DFT results

We ran DFT (PBEsol) on Sc2InN3 in C2/m and found that its crystallographic density Dx is 5.851 g/cm^3, its mean nearest-neighbor separation is 2.234 Å, its unit-cell parameter a is 16.61 Å, its unit-cell parameter b is 3.212 Å, its unit cell dimension c is 5.560 Å and its conventional-cell β is 109.1 degrees.
We ran DFT (PBE) on the (110) surface of IrPt3 in P4/mmm (4.0 Å film) and found that its density of states within about 0.2 eV of the Fermi energy is 1.409 states/eV per atom.
We ran r2SCAN+rVV10 on arsenic substituting for sulfur (site 3 of 3) in Sn2S3Se in P3m1 (substitution level 1/12) (remark: doubtful) and found that its total magnetization of the cell is 0.111 μ_B and its highest spin magnetic moment among all atomic sites is 0.031 μ_B.
When an isolated sheet of NbWS4 in Pm (2 layers thick) is calculated with DFT (PBE), the work function is 5.77 eV.